r2SCAN run on Mn₃Ru₁₃ (space group Amm2, No. 38) finished: average vacancy-set energy = 2.32 eV
the study of doping limits (r2SCAN+rVV10, against HSE06's band edges) run on CsSnS3 (space group P-1) finished: n-type doping limit below the CBM = 0.209 eV
r2SCAN run on A15 Nb3Pb (space group Pm-3n), (211) surface finished: adsorption energy of the undissociated CH₄ molecule with the r²SCAN meta-GGA = -0.28 eV
r2SCAN run on Cu₂TiGa (110) (space group Fm3̄m, No. 225), slab: large finished: CO adsorption energy using the regularized-restored SCAN (r²SCAN) functional = -2.632 eV